Calculated properties

rev-vdW-DF2 predicts that CH3C(CH2)CH2 adsorbed on Al/Cu-terminated η2-CuAl(001) (axes b < c < a) has a minimum bond length from adsorbed-species carbon to surface aluminum of 2.15 Å and a longest carbon-carbon bond length in the adsorbate of 1.50 Å.